Formula & Symmetry & Method & Result \\
\hline
Mg2Zn3 & R-3m & HSE & average DOS within approximately ±0.2 eV of the Fermi level 0.304 states/eV per atom \\
CuAu-I-type MnNi & - & GGA-PBEsol & average DOS within approximately ±0.2 eV of the Fermi level 0.770 states/eV per atom; average Fermi velocity 3.412 10⁵ m/s; electron spin polarization in an energy window around E_F -65.13 %; highest spin magnetic moment among all atomic sites 3.429 μ_B \\
rhombohedral Ba2ZnSi & R3m, #160 & HSE & average DOS within approximately ±0.2 eV of the Fermi level 0.594 states/eV per atom; average Fermi velocity 2.829 10⁵ m/s; modulus of rigidity (Hill average) 10.88 GPa; VRH Young's modulus 27.89 GPa; elastic stiffness constant C11 63.14 GPa; elastic stiffness constant C12 9.61 GPa \\
cubic ZrIrAgIn & F-43m, #216 & HSE & average DOS within approximately ±0.2 eV of the Fermi level 0.602 states/eV per atom; average Fermi velocity 4.681 10⁵ m/s \\